compound & symmetry & method & remark & net spin moment [μB per atom] \\
\hline
BiTe₂ & C2/m, monoclinic & r²SCAN+rVV10 & - & 0.00 \\
Mn₂Fe₂CoAl₂ & I4/mmm, tetragonal & r2SCAN & - & 0.00 \\
Ti2S & P4/nmm & PBE & - & 0.00 \\
Sr₂Pt₃O₈ & R3̄m, rhombohedral & r2SCAN & - & 0.00 \\
Zr6Cu16Al7 & Fm-3m & r2SCAN & - & 0.00 \\
UNpO6 & Fm-3m & r2SCAN & the magnetic order is undecided & 0.12 \\
FeGeO3 & P-1 & r2SCAN & - & 0.00 \\
ZnFe3O6 & R3 & r²SCAN+U & - & 0.00 \\
Sr₂As₂O₃Se₂ & C2, monoclinic & r2SCAN & - & 0.00 \\
yavapaiite-type SrGe(PO₄)₂ & C2/m, monoclinic & r2SCAN & - & 0.00 \\
AuAlS₂ & P3m1, trigonal & HSE06 & - & 0.00 \\
TmNi₂Al₃ & P6/mmm, hexagonal & PBE & 4f moments left out & 0.00 \\
Ca₂PtZn & Pmn2₁, orthorhombic & r2SCAN & - & 0.00 \\
MnHf₃N₄ & Pm3̄m, cubic & r2SCAN & - & 0.00 \\
Rb₂Cd₂O₃ & P2₁/c, monoclinic & r2SCAN & - & 0.00 \\
LiAuBr₄ & C2/c, monoclinic & HSE06+D3 & - & 0.00 \\